DFT results

1. Y2NbPt4Ge3 (P-4m2): r²SCAN number of 4d electrons per yttrium atom in filled states 2.0, band center ε_4d − EF of occupied Y states -2.64 eV, number of 4d electrons per niobium atom in filled states 4.3, band center ε_4d − EF of occupied Nb states -2.77 eV, number of 5d electrons per platinum atom in filled states 8.9, band center ε_5d − EF of occupied Pt states -4.20 eV
2. La₃Au₄Ge₄ (C2/m): r²SCAN number of 5d electrons per lanthanum atom in filled states 2.1, band center ε_5d − EF of occupied La states -2.46 eV, number of 4f electrons per lanthanum atom in filled states 0.2, band center ε_4f − EF of occupied La states -1.94 eV, number of 5d electrons per gold atom in filled states 9.5, band center ε_5d − EF of occupied Au states -5.12 eV
3. EuRh₃Ge₇ (R3̄c): r²SCAN number of 4s electrons per germanium atom in filled states 1.4, band center ε_4s − EF of occupied Ge states -8.50 eV, number of 4p electrons per germanium atom in filled states 2.5, band center ε_4p − EF of occupied Ge states -3.80 eV
4. ErPdSb (F-43m): r²SCAN number of 5d electrons per erbium atom in filled states 2.1, occupied Er 5d band center relative to the valence band maximum -3.08 eV, number of 4d electrons per palladium atom in filled states 9.3, occupied Pd 4d band center relative to the valence band maximum -4.00 eV, number of 5s electrons per antimony atom in filled states 1.5, occupied Sb 5s band center relative to the valence band maximum -10.21 eV
5. Cu2Sb2Se5 (C2/m): r2SCAN+rVV10 number of 3d electrons per copper atom in filled states 9.6, band center ε_3d − EF of occupied Cu states -2.54 eV, number of 5s electrons per antimony atom in filled states 1.8, band center ε_5s − EF of occupied Sb states -8.79 eV, number of 5p electrons per antimony atom in filled states 2.6, number of 4p electrons per selenium atom in filled states 4.5
6. K₃AgSn₃Se₈ (P4/nbm): r2SCAN+rVV10 number of 5p electrons per tin atom in filled states 2.0, number of 4p electrons per selenium atom in filled states 4.7, occupied Se 4p band center relative to the valence band maximum -2.08 eV
7. La3GeSb (Cmcm): r2SCAN+rVV10 number of 4p electrons per germanium atom in filled states 2.9, band center ε_4p − EF of occupied Ge states -1.65 eV, number of 5s electrons per antimony atom in filled states 1.5, band center ε_5s − EF of occupied Sb states -9.22 eV, number of 5p electrons per antimony atom in filled states 3.7, band center ε_5p − EF of occupied Sb states -2.48 eV
8. Ca2PdPtSn4 (Amm2): r²SCAN number of 5p electrons per tin atom in filled states 3.0, band center ε_5p − EF of occupied Sn states -3.21 eV
9. C16H18BrNO4 (P21): r2SCAN+rVV10 number of 2p electrons per nitrogen atom in filled states 1.9, occupied N 2p band center relative to the valence band maximum -7.69 eV, number of 4p electrons per bromine atom in filled states 5.1, occupied Br 4p band center relative to the valence band maximum -2.08 eV
10. TlAgUTe₃ (Cmcm): r2SCAN+rVV10 number of 6s electrons per thallium atom in filled states 1.9, band center ε_6s − EF of occupied Tl states -5.21 eV, number of 6p electrons per thallium atom in filled states 1.0, number of 4d electrons per silver atom in filled states 9.8, band center ε_4d − EF of occupied Ag states -4.63 eV, number of 6d electrons per uranium atom in filled states 2.5
11. La₆Y₅Sc (Immm): r²SCAN number of 3d electrons per scandium atom in filled states 1.5, band center ε_3d − EF of occupied Sc states -0.64 eV
12. LaBSe₃ (P2₁/c): r²SCAN number of 5d electrons per lanthanum atom in filled states 1.7, number of 4f electrons per lanthanum atom in filled states 0.2, occupied La 4f band center relative to the valence band maximum -1.67 eV, number of 2p electrons per boron atom in filled states 2.3, number of 4p electrons per selenium atom in filled states 4.3, occupied Se 4p band center relative to the valence band maximum -2.66 eV
13. AgPdSbSe3 (P212121): r2SCAN+rVV10 number of 5p electrons per antimony atom in filled states 2.6, number of 4p electrons per selenium atom in filled states 4.5, occupied Se 4p band center relative to the valence band maximum -3.17 eV
14. ErFeC₂ (Amm2): r²SCAN number of 5d electrons per erbium atom in filled states 2.0, band center ε_5d − EF of occupied Er states -4.01 eV, number of 3d electrons per iron atom in filled states 6.6, band center ε_3d − EF of occupied Fe states -2.67 eV, number of 2p electrons per carbon atom in filled states 3.3, band center ε_2p − EF of occupied C states -5.24 eV
15. Li₄Sc₃USe₈ (R3̄m): r²SCAN number of 3d electrons per scandium atom in filled states 1.6, number of 6d electrons per uranium atom in filled states 2.3, number of 5f electrons per uranium atom in filled states 3.1, band center ε_5f − EF of occupied U states -0.82 eV, number of 4p electrons per selenium atom in filled states 4.8, band center ε_4p − EF of occupied Se states -3.74 eV
16. C₁₀H₁₅Cl₂CrO (P1̄): r2SCAN+rVV10 number of 3d electrons per chromium atom in filled states 4.3, occupied Cr 3d band center relative to the valence band maximum -3.18 eV, number of 1s electrons per hydrogen atom in filled states 0.7, occupied H 1s band center relative to the valence band maximum -4.92 eV, number of 2p electrons per carbon atom in filled states 2.9, occupied C 2p band center relative to the valence band maximum -4.88 eV
17. TmCuIn (P6̄2m): r²SCAN number of 5d electrons per thulium atom in filled states 2.2, band center ε_5d − EF of occupied Tm states -2.24 eV, number of 3d electrons per copper atom in filled states 9.7, band center ε_3d − EF of occupied Cu states -3.38 eV, number of 5s electrons per indium atom in filled states 1.1, band center ε_5s − EF of occupied In states -6.04 eV
18. Sc2Zn2In (Cmmm): r²SCAN number of 5p electrons per indium atom in filled states 2.9, band center ε_5p − EF of occupied In states -2.47 eV
19. LaNiGa₂Al₄ (P4/mmm): r²SCAN number of 4s electrons per gallium atom in filled states 1.0, band center ε_4s − EF of occupied Ga states -7.25 eV, number of 4p electrons per gallium atom in filled states 2.3, band center ε_4p − EF of occupied Ga states -3.19 eV, number of 3p electrons per aluminum atom in filled states 2.1, band center ε_3p − EF of occupied Al states -3.76 eV
20. C2H6ClCuN7 (P21/c): r2SCAN+rVV10 number of 1s electrons per hydrogen atom in filled states 0.6, occupied H 1s band center relative to the valence band maximum -6.54 eV, number of 3p electrons per chlorine atom in filled states 5.2, occupied Cl 3p band center relative to the valence band maximum -3.55 eV
21. ZnMnTa₂O₈ (C2): r2SCAN+U number of 3d electrons per zinc atom in filled states 9.9, occupied Zn 3d band center relative to the valence band maximum -4.14 eV, number of 3d electrons per manganese atom in filled states 4.8, occupied Mn 3d band center relative to the valence band maximum -4.09 eV, number of 5d electrons per tantalum atom in filled states 2.3, occupied Ta 5d band center relative to the valence band maximum -3.74 eV
22. KZn₄Sb₃O₁₂ (R3): r²SCAN number of 5p electrons per antimony atom in filled states 1.1, occupied Sb 5p band center relative to the valence band maximum -4.55 eV, number of 2p electrons per oxygen atom in filled states 5.2, occupied O 2p band center relative to the valence band maximum -2.40 eV
23. C12H10CoN2O6 (C2/c): r2SCAN+rVV10 number of 2p electrons per carbon atom in filled states 2.4, occupied C 2p band center relative to the valence band maximum -5.93 eV, number of 2p electrons per oxygen atom in filled states 4.8, occupied O 2p band center relative to the valence band maximum -4.66 eV
24. BaCaCdBr₆ (P3̄1c): r2SCAN+rVV10 number of 5p electrons per barium atom in filled states 6.0, occupied Ba 5p band center relative to the valence band maximum -11.11 eV, number of 4d electrons per cadmium atom in filled states 10, occupied Cd 4d band center relative to the valence band maximum -6.73 eV, number of 4p electrons per bromine atom in filled states 5.7, occupied Br 4p band center relative to the valence band maximum -0.98 eV
25. NpO₂(NO₃)₂·3H₂O (P1̄): r2SCAN+rVV10 number of 6d electrons per neptunium atom in filled states 1.6, occupied Np 6d band center relative to the valence band maximum -4.33 eV, number of 5f electrons per neptunium atom in filled states 3.7, occupied Np 5f band center relative to the valence band maximum -2.04 eV, number of 2p electrons per nitrogen atom in filled states 1.8, occupied N 2p band center relative to the valence band maximum -8.50 eV
26. LaEuCuO₄ (I4mm): r2SCAN+U number of 5d electrons per lanthanum atom in filled states 1.2, occupied La 5d band center relative to the valence band maximum -2.52 eV, number of 4f electrons per lanthanum atom in filled states 0.2, occupied La 4f band center relative to the valence band maximum -1.50 eV, number of 5d electrons per europium atom in filled states 1.2, occupied Eu 5d band center relative to the valence band maximum -2.58 eV
27. EuSi₂ (P6/mmm): r²SCAN number of 5d electrons per europium atom in filled states 2.0, band center ε_5d − EF of occupied Eu states -3.18 eV, number of 4f electrons per europium atom in filled states 6.8, band center ε_4f − EF of occupied Eu states -0.66 eV, number of 3p electrons per silicon atom in filled states 2.8, band center ε_3p − EF of occupied Si states -4.10 eV
28. AcAgHg2F8 (I-4m2): r²SCAN number of 4d electrons per silver atom in filled states 10, occupied Ag 4d band center relative to the valence band maximum -0.38 eV, number of 5d electrons per mercury atom in filled states 9.9, occupied Hg 5d band center relative to the valence band maximum -5.04 eV, number of 6d electrons per actinium atom in filled states 0.9, occupied Ac 6d band center relative to the valence band maximum -4.28 eV
29. Sr₂PdPt₃Sb₄ (P4̄m2): r²SCAN number of 5p electrons per antimony atom in filled states 3.6, band center ε_5p − EF of occupied Sb states -3.72 eV
30. La₂OSeF₂ (R3̄m): r²SCAN number of 5d electrons per lanthanum atom in filled states 1.2, occupied La 5d band center relative to the valence band maximum -3.17 eV, number of 4f electrons per lanthanum atom in filled states 0.2, occupied La 4f band center relative to the valence band maximum -2.38 eV, number of 2p electrons per oxygen atom in filled states 4.7, occupied O 2p band center relative to the valence band maximum -2.27 eV
31. Li4GeV2SiO10 (P-4m2): r2SCAN+U number of 4s electrons per germanium atom in filled states 0.5, occupied Ge 4s band center relative to the valence band maximum -8.47 eV, number of 4p electrons per germanium atom in filled states 1.0, occupied Ge 4p band center relative to the valence band maximum -5.56 eV, number of 3d electrons per vanadium atom in filled states 3.0, occupied V 3d band center relative to the valence band maximum -3.56 eV
32. CsB₃O₅ (P2₁2₁2₁): r²SCAN number of 5p electrons per cesium atom in filled states 5.9, occupied Cs 5p band center relative to the valence band maximum -6.04 eV, number of 2p electrons per boron atom in filled states 1.1, occupied B 2p band center relative to the valence band maximum -4.76 eV, number of 2p electrons per oxygen atom in filled states 4.9, occupied O 2p band center relative to the valence band maximum -2.70 eV